Formula  Symmetry  System  Functional  Result  measured
V3WS8  P-6m2, #187  -  rVV10  N(E) within ~0.4 eV of E_F 0.349 states/eV per atom; spin polarization near E_F -36.23 %; G_H 29.35 GPa; VRH-averaged elastic modulus E 74.37 GPa; C11 182.9 GPa; C12 52.47 GPa  -
Al9Nb2Ti  Fmmm, #69  -  DFT-PBEsol  N(E) within ~0.4 eV of E_F 0.284 states/eV per atom; G_H 104.0 GPa; VRH-averaged elastic modulus E 244.8 GPa; ω_max(Γ) of the simulation cell 380.6 cm-1; enthalpy of mixing ΔH_mix from the I4/mmm end members TiAl3 and NbAl3 0.645 meV per atom; VRH Poisson's ratio 0.177  -
HgSbAs  R3m, #160  -  DFT-PBEsol  N(E) within ~0.4 eV of E_F 0.312 states/eV per atom  -
AuPdSrSiGe  C2, #5  -  DFT (LDA)  N(E) within ~0.4 eV of E_F 0.443 states/eV per atom; enthalpy of mixing ΔH_mix from the I-4m2 end members SrPdAuSi2 and SrPdAuGe2 -1.132 meV per atom  -
Pb3Ca  Pm-3m, #221  -  DFT-r2SCAN  N(E) within ~0.4 eV of E_F 0.423 states/eV per atom; ω_max(Γ) of the simulation cell 151.9 cm-1  -
indium antimonide-IV  Cmcm, #63  -  AM05  N(E) within ~0.4 eV of E_F 0.378 states/eV per atom  -
CaY2Pt2Au  I4mm  -  revTPSS  N(E) within ~0.4 eV of E_F 0.561 states/eV per atom  -
Pd4SrO8  R-3m, #166  -  DFT-r2SCAN  N(E) within ~0.4 eV of E_F 0.777 states/eV per atom  -
ZrHf3Se5Te3  P3m1, #156  at the lattice parameters of Hf3TiSe5Te3  MN15-L  N(E) within ~0.4 eV of E_F 0.217 states/eV per atom  -
In2Zn2Zr3Hf  I4mm, #107  -  DFT-PBEsol  N(E) within ~0.4 eV of E_F 0.793 states/eV per atom; G_H 50.81 GPa; VRH-averaged elastic modulus E 131.9 GPa; ω_max(Γ) of the simulation cell 224.1 cm-1; enthalpy of mixing ΔH_mix from the P4/mmm end members Zr2ZnIn and Hf2ZnIn -1.276 meV per atom; VRH Poisson's ratio 0.297  -
Mg6La4LiAg  Fmm2  -  BEEF-vdW  N(E) within ~0.4 eV of E_F 0.915 states/eV per atom  -
AuAgNi8  P2/m, #10  -  r2SCAN+rVV10  N(E) within ~0.4 eV of E_F 1.064 states/eV per atom; spin polarization near E_F -71.53 %; largest atomic spin magnetic moment 0.826 μ_B; enthalpy of mixing ΔH_mix from the R-3m end members Ni4Ag and Ni4Au -8.780 meV per atom  -
Ir3Fe  P4/mmm, #123  +3.6% biaxial (110) strain at constant perpendicular cell length  AM05  N(E) within ~0.4 eV of E_F 1.158 states/eV per atom; largest atomic spin magnetic moment 2.673 μ_B  -
BaAgGa3  Fmm2  -  DFT-r2SCAN  N(E) within ~0.4 eV of E_F 0.406 states/eV per atom  -
NiCaC  P42/mmc, #131  -  revTPSS  N(E) within ~0.4 eV of E_F 0.430 states/eV per atom  -
Mo2WZrSi8  P4/mmm, #123  -  DFT-PBEsol  N(E) within ~0.4 eV of E_F 0.219 states/eV per atom; G_H 159.2 GPa; VRH-averaged elastic modulus E 375.6 GPa; C11 353.6 GPa; C12 120.6 GPa; C13 98.75 GPa  -
BiLu2Te  C2/m, #12  -  DFT-HSE06  N(E) within ~0.4 eV of E_F 0.363 states/eV per atom  -
Ga2NiFe5  I4/mmm, #139  -  DFT (LDA)  N(E) within ~0.4 eV of E_F 0.883 states/eV per atom; spin polarization near E_F -29.29 %; largest atomic spin magnetic moment 2.300 μ_B  -
SnGaIn4Sc6  I4/mmm, #139  -  DFT (LDA)  N(E) within ~0.4 eV of E_F 0.941 states/eV per atom  -
Cu4Ca4SbAs3  I4mm, #107  at 20 GPa  DFT-r2SCAN  N(E) within ~0.4 eV of E_F 0.106 states/eV per atom  -
In2Ag  Fm-3m, #225  -  OFR2  N(E) within ~0.4 eV of E_F 0.385 states/eV per atom  -
NiCaOS  Cmc21, #36  -  DFT-r2SCAN  N(E) within ~0.4 eV of E_F 0.803 states/eV per atom; ω_max(Γ) of the simulation cell 520.4 cm-1  -
gold  I4/mmm, #139  -  optB88-vdW  N(E) within ~0.4 eV of E_F 0.286 states/eV per atom; ħω_p (directional average) 8.890 eV; mean ρ_0 × λ over crystal directions 8.623 10⁻¹⁶ Ω m²  Au (Fm-3m): plasma energy = 9 eV (approximate, Drude plasma energy)
Sc2YLa3Se3S3  Cm, #8  -  DFT (LDA)  N(E) within ~0.4 eV of E_F 0.519 states/eV per atom  -
MnBiSbO6  P312  -  DFT-r2SCAN  N(E) within ~0.4 eV of E_F 0.132 states/eV per atom; spin polarization near E_F 93.66 %; ω_max(Γ) of the simulation cell 617.5 cm-1; largest atomic spin magnetic moment 4.417 μ_B  -
Cu2PtPd5  I4/mmm, #139  -  DFT-HSE06  N(E) within ~0.4 eV of E_F 0.867 states/eV per atom; ω_max(Γ) of the simulation cell 227.1 cm-1; enthalpy of mixing ΔH_mix from the P4/mmm end members Pt3Cu and Pd3Cu 4.842 meV per atom  -
Ga2AuTi  P4/mmm, #123  -  r2SCAN+SOC  N(E) within ~0.4 eV of E_F 0.449 states/eV per atom  -
Sr5CaAg4Zn2  C2/m  -  SOGGA  N(E) within ~0.4 eV of E_F 0.750 states/eV per atom  -
Sn2Si  C2/m, #12  -  TM  N(E) within ~0.4 eV of E_F 0.119 states/eV per atom  -
ruthenium monosilicide  Pnma, #62  -  optB88-vdW  N(E) within ~0.4 eV of E_F 0.657 states/eV per atom  -
NiCoRu2Y8  P422, #89  -  BLYP  N(E) within ~0.4 eV of E_F 1.125 states/eV per atom; enthalpy of mixing ΔH_mix from the I422 end members Y4RuCo and Y4RuNi -1.554 meV per atom  -
VWGe  P4/nmm, #129  -  DFT-PBEsol  N(E) within ~0.4 eV of E_F 0.758 states/eV per atom; ω_max(Γ) of the simulation cell 340.3 cm-1  -